Simulation summary

WB₄ (tungsten tetraboride) [Immm]; DFT (r2SCAN); density of electronic states g(E) within roughly 0.4 eV on either side of the Fermi level: 0.088 states/eV per atom
V₄Pt [R-3m]; PET-MAD-S 1.6 (machine-learned potential); atomic volume: 13.5 A^3/atom
Ag₂ScInS₄ [I-4], superlattice with 1/1 periodicity; PET-MAD-S 1.6 (machine-learned potential); atomic volume: 24.4 A^3/atom
BaCoRhAsP [C222], superlattice with 2/2 periodicity; DFT-PBEsol; atomic volume: 19.1 A^3/atom